DFT results

ferroelectric LiNbO3 in R3c, Fe on Li's site by DD-RSH-CAM (remark: this charge state isn't settled) -> nearest-neighbour distance dNN of Fe (neighbour: O), charge -3 2.02 Å, Δr(Fe) from the lattice site, q = -3 0.06 Å
Aurivillius-phase strontium bismuth tantalum oxide in No. 36, substitutional Fe impurity at the Ta site by hybrid DFT (HSE06) -> nearest-neighbour distance dNN of Fe (neighbour: O), charge -3 2.00 Å, Δr(Fe) from the lattice site, q = -3 0.06 Å
rhombohedral lanthanum aluminium oxide in No. 167, substitutional Fe impurity at the Al site by DFT (r2SCAN) (remark: this charge state isn't settled) -> nearest-neighbour distance dNN of Fe (neighbour: O), charge +1 1.86 Å, Δr(Fe) from the lattice site, q = +1 0.00 Å
ordered PbZr0.5Ti0.5O3 in No. 160, substitutional Fe impurity at the Zr site by DFT (r2SCAN) -> nearest-neighbour distance dNN of Fe (neighbour: O), charge +1 1.79 Å, Δr(Fe) from the lattice site, q = +1 0.19 Å, nearest-neighbour distance dNN of Fe (neighbour: O), charge -1 1.90 Å, Δr(Fe) from the lattice site, q = -1 0.16 Å, nearest-neighbour distance dNN of Fe (neighbour: O), charge -2 1.98 Å, Δr(Fe) from the lattice site, q = -2 0.10 Å